Calculated properties

| Formula | Space group | System | Theory | Remark | Result | experiment |
|---|---|---|---|---|---|---|
| C (carbon) | Ia-3, no. 206 | (110) biaxial strain, ε = -2.4% | PBE0@PBE | - | calculated Eg^dir 4.096 eV | unstrained C (diamond, Fd-3m): smallest direct gap = 7.3 eV (298 K) |
| Cl1 N1 Ni2 | P-4m2, no. 115 | - | PET-OMAD-S (machine-learned potential) | without LO-TO splitting | highest-frequency Γ mode without LO–TO splitting 718 cm-1 | - |
| O6 Ru1 Sr2 Ti1 | P4/mmm, no. 123 | (100) biaxial strain, ε = -1.2% | r²SCAN | - | volume 11.9 Å^3/atom | - |
| Al1 N2 Y1 | P4/mmm, no. 123 | - | PBE | - | bulk elastic modulus 173 GPa | - |